Within DFT-LDA, trigonal magnesium antimonide (lattice parameters set to Mg3Bi2 values) is found to have a lowest zone-center optical phonon frequency (negative if imaginary) of 69.05 1/cm.
Within r2SCAN+D3(BJ)-ATM, Al2TaNbO8 (Cm) (+3.6% biaxial strain in the (001) plane) is found to have a V/N of 12 Å³/atom.
ordered Hf1.5Ti0.5AlC (P-3m1) (ε_biax = -0.75% in the (0001) plane) was studied in r2SCAN meta-GGA, where its average DOS within approximately ±0.4 eV of the Fermi level equals 0.316 states/eV per atom, its total energy per atom referenced to zero strain equals 1.987 meV atom⁻¹ and its average of the two in-plane principal stresses (tension taken as positive) equals -2.676 GPa.
Within GGA-PBEsol, chalcopyrite-type zinc tin phosphide is found to have a V/N of 22 Å³/atom.